Computed values

NdMnPO (No. 129), (102) facet, outermost layer MnO, subsurface P, from the bulk band edges | DFT-r2SCAN (remark: 4f levels left out) | ionization potential 3.8 eV
K6Ti2O7 (P21/c), (001) surface, ending in O over K and TiO, from the bulk band edges | DFT-HSE06 | ionization potential 5.7 eV
tephroite (Mn2SiO4), (100) facet, outermost layer Mn, subsurface 2 O, from the bulk band edges | r2SCAN+U | ionization potential 4.8 eV
HfS2 (R-3m), (0001) surface, ending in S over Hf, S and S, from the bulk band edges | DFT-HSE06 | ionization potential 6.9 eV
Y3Cu3Sb4 (No. 220), (211) facet, outermost layer Cu, subsurface Sb, from the bulk band edges | DFT-r2SCAN | ionization potential 5.1 eV
C4H6HgN8 (No. 88), (100) facet, outermost layer a half-occupied layer of N, subsurface CH, from the bulk band edges | r2SCAN+rVV10 | ionization potential 7.0 eV
CaMn2P2 (No. 164), (0001) facet, outermost layer a half-occupied layer of Ca, subsurface P, from the bulk band edges | DFT-r2SCAN (remark: The ionisation energy lies outside the usual range, so it may be wrong) | ionization potential 1.7 eV
YAgTeS (No. 166), (10-11) facet, outermost layer Te, subsurface Ag, from the bulk band edges | r2SCAN+rVV10 | ionization potential 5.5 eV
AsPO4 (No. 62), (100) facet, outermost layer O (out of PO), subsurface P (out of PO) and 2 O, from the bulk band edges | DFT-HSE06 | ionization potential 10.4 eV
matlockite-type PrOCl, (001) facet, outermost layer Cl, subsurface Pr, from the bulk band edges | DFT-HSE06 (remark: 4f levels left out) | ionization potential 8.1 eV
Sr2Bi2O5 (No. 11), (101) facet, outermost layer Bi, subsurface O (out of SrO), 2 O, Bi, Sr (out of SrO), Sr and 2 O, from the bulk band edges | DFT-r2SCAN | ionization potential 5.7 eV
BaZnCl4 (No. 60), (010) facet, outermost layer 2 Cl, subsurface Ba, from the bulk band edges | r2SCAN+rVV10 | ionization potential 7.7 eV
SrCaMo2O8 (No. 119), (101) facet, outermost layer Ca, subsurface 2 O, from the bulk band edges | DFT-r2SCAN | ionization potential 6.8 eV
Na2MnP2O7 (P-1), (001) surface, ending in NaO over P, from the bulk band edges | r2SCAN+U | ionization potential 4.4 eV
delafossite AgInO2 (No. 166), (11-20) facet, outermost layer AgInO2, subsurface AgInO2, from the bulk band edges | DFT-r2SCAN | ionization potential 5.1 eV
CdZn4Se4S (No. 44), (010) facet, outermost layer Zn, subsurface Se, Se, Zn and CdS, from the bulk band edges | DFT-r2SCAN | ionization potential 6.0 eV